DFT results

According to PET-OMat-S (machine-learned potential), orthorhombic Al6Au6Ti [Immm] has an E_f of -0.22 eV/atom.

At the rVV10 level, triclinic C50H48N6O2 [P-1] shows an E_f of -0.09 eV/atom.

According to hybrid DFT (HSE06), orthorhombic CuTa [Cmcm] has an E_f of 0.17 eV/atom.

At the DFT (r2SCAN) level, orthorhombic Cu3Ni5 [Cmmm] shows an E_f of 0.06 eV/atom.

At the vdW-DF3-opt2 level, PtZn7 [Fm-3m] shows an E_f of -0.15 eV/atom.

At the PET-OMAD-S (machine-learned potential) level, rhombohedral ordered InP0.2As0.8 [R-3m] shows an E_f of -0.05 eV/atom.

According to hybrid DFT (HSE06), tetragonal Au5MgP [P4/mmm] (remark: doubtful: it includes the strain energy of another functional's geometry) has an E_f of -0.10 eV/atom.

At the vdW-DF-cx level, monoclinic Al6NiCoRh4 [C2/m] (remark: doubtful: it includes the strain energy of another functional's geometry) shows an E_f of -0.90 eV/atom.